Simulation summary

PBEsol predicts that AgAlSSe in R3m (remark: doubtful: it includes the strain energy of another functional's geometry) has a ΔH_f of -0.5 eV/atom.

PET-OMat-S (machine-learned potential) predicts that Ni2Pt in No. 71 has a ΔH_f of -0.1 eV/atom.